trigonal InGa<sub>2</sub>ScN<sub>4</sub> [#156], (11-20) surface plane, 6.7 Å thick film / PBEsol / E<sub>vac</sub> − E<sub>CBM</sub>: 3.57 eV
Pt<sub>4</sub>TeS<sub>3</sub>Se<sub>4</sub>, 2D sheet / RPBE (remark: doubtful) / E<sub>vac</sub> − E<sub>CBM</sub>: 4.13 eV
tetragonal Cd<sub>2</sub>ZnS<sub>2</sub>Se [#119], (100) surface plane, 8.1 Å thick film / r²SCAN+D3(BJ) / E<sub>vac</sub> − E<sub>CBM</sub>: 3.97 eV
rhombohedral SiC<sub>3</sub> [#160], (11-20) surface plane, 8.5 Å thick film / r2SCAN / E<sub>vac</sub> − E<sub>CBM</sub>: 4.98 eV
rhombohedral Hg<sub>4</sub>ZnSe<sub>5</sub> [#160], (11-20) surface plane, 4.4 Å thick film / revTPSS / E<sub>vac</sub> − E<sub>CBM</sub>: 4.14 eV
rock-salt CaO [Fm-3m], (110) surface, 3.4 Å film / r2SCAN / E<sub>vac</sub> − E<sub>CBM</sub>: 1.17 eV [expt.: CaO (Fm-3m): electron affinity = 1 eV]
monoclinic CsSbO<sub>2</sub> [#15], (001) surface plane, 4.7 Å thick film / LAK / E<sub>vac</sub> − E<sub>CBM</sub>: 1.79 eV
hexagonal SrFCl [#194], (11-20) surface plane, 4.1 Å thick film / PBEsol / E<sub>vac</sub> − E<sub>CBM</sub>: 1.96 eV
tetragonal KLaTi<sub>2</sub>O<sub>6</sub> [#121], (100) surface plane, 8.2 Å thick film / PBEsol / E<sub>vac</sub> − E<sub>CBM</sub>: 3.80 eV
monoclinic InGaO3 [C2/m], (100) surface, 19.1 Å film / LDA / E<sub>vac</sub> − E<sub>CBM</sub>: 5.33 eV
monoclinic BiGaTa<sub>2</sub>Se<sub>8</sub> [#3], 2D sheet, thickness 1 layer / PBE / E<sub>vac</sub> − E<sub>CBM</sub>: 5.19 eV
monoclinic Sb<sub>6</sub>SSe<sub>2</sub>Te<sub>6</sub> [#8], 2D sheet, thickness 1 layer / HSE06@PBE (remark: doubtful) / E<sub>vac</sub> − E<sub>CBM</sub>: 3.79 eV
Bi<sub>2</sub>InSbS<sub>2</sub>Te<sub>4</sub>, 2D sheet / PBEsol0 (remark: doubtful) / E<sub>vac</sub> − E<sub>CBM</sub>: 4.09 eV
NaCuSe [P4/nmm], (100) surface, 4.0 Å film / revPBE / E<sub>vac</sub> − E<sub>CBM</sub>: 2.48 eV
trigonal InGa<sub>2</sub>As<sub>3</sub> [#156], (11-20) surface plane, 6.2 Å thick film / PBEsol / E<sub>vac</sub> − E<sub>CBM</sub>: 4.75 eV
monoclinic MgCd<sub>2</sub>Zn<sub>3</sub>O<sub>6</sub> [#5], (100) surface plane, 15.2 Å thick film / HSE06 / E<sub>vac</sub> − E<sub>CBM</sub>: 4.38 eV